Computed values

compound, symmetry, case, method, remark, result
ZnZrNb2O8, "C2/c, No. 15", -, HSEsol, -, heat of formation -2.85 eV atom⁻¹
Ca7Cu16MnS16, P-3m1, (01-11) surface, r2SCAN, -, E_surf 0.37 J m-2
LaAuBi2, P4/nmm, -, rev-vdW-DF2, -, calculated bandgap 0.00 eV
HfNiSi, "Pnma, No. 62", -, r2SCAN, -, shear modulus G 115 GPa; modulus of elasticity in tension 286 GPa
ordered PdIn0.5Al0.5, "P4/mmm, No. 123", -, r2SCAN, -, heat of formation -0.73 eV atom⁻¹
La36Mo5O66(SO6), "P-1, No. 2", -, HSE06, -, calculated bandgap 3.29 eV
Sr3Ni2O6(001) slab, "I4/mmm, No. 139", -, r2SCAN, "on (001), next to O", r²SCAN co-adsorption energy of adjacent H2 fragments -2.68 eV
D019 MoIr3(0001) slab, -, -, r2SCAN, -, E_surf 2.72 J m-2
Pr3TlN, "Pm-3m, No. 221", -, r2SCAN, 4f moments left out, magnetic moment 0.00 μ_B/atom
ordered Hf2.5Zr0.5N2(11-2) slab, "C2/m, No. 12", -, r2SCAN+rVV10, -, E_surf 1.95 J m-2
tricalcium aluminate, "I4/mmm, No. 139", -, r2SCAN+rVV10, -, electron effective mass for density of states calculations 1.09 m_0; DOS effective mass md* for holes 2.16 m_0; minimum energy separation to the next conduction band for states near the CBM 1.03 eV; minimum directional electron effective mass 0.71 m_0; heaviest principal electron mass 2.27 m_0; energy of the lowest opposite-spin conduction state above the conduction band minimum 0.00 eV
Mo3Rh, Pm-3n, no spin, r2SCAN, -, cell volume per atom 15.2 Å³/atom
Zn2GeSe4, "I-42m, No. 121", -, r2SCAN, -, cell volume per atom 24.5 Å³/atom
Pt2As2N, "P-3m1, No. 164", -, r2SCAN, -, magnetic moment 0.00 μ_B/atom
orthorhombic magnesium silicon nitride(100) slab, -, -, r2SCAN, -, E_surf 2.10 J m-2
Cu5Au6(010) slab, "Immm, No. 71", -, r2SCAN, -, E_surf 1.10 J m-2
Fe8Al3, "R-3m, No. 166", -, r2SCAN, 54% if the elements aren't told apart, percentage of total facet area from the dominant form in the equilibrium morphology 28 %
Mg4NiO4(OH)2, "R-3m, No. 166", "scheme: MBD-FI, parts: layers", HSE06+MBD-FI (on r2SCAN+U+rVV10's structures), -, interlayer binding energy (HSE06+MBD-FI) 44.4 meV Å⁻²
LiAg7(P2O7)4, C2, -, r2SCAN, -, highest magnetic moment on any atom 0.44 Bohr magnetons; magnetic polarization J 0.00 T
Ca2TiRuO6, "P2_1/c, No. 14", -, r2SCAN, -, highest magnetic moment on any atom 1.13 Bohr magnetons; magnetic polarization J 0.21 T; spin polarization ratio at the Fermi energy (absolute value) 100 %; ferromagnetic stabilization energy relative to the lowest competing magnetic order 19 meV per magnetic atom
Ti4AlC3(0001) slab, "P6_3/mmc, No. 194", -, LDA, -, E_surf 2.15 J m-2
Li2La3Al9, "Immm, No. 71", -, "r2SCAN, from the Fermi surface", -, average Drude plasma frequency 2.94 eV
Ta16SnC8As7, "P-6m2, No. 187", -, r2SCAN, -, cell volume per atom 14.4 Å³/atom
CaLa2Mn6Rh7O24, R-3, -, HSE06, -, cell volume per atom 10.8 Å³/atom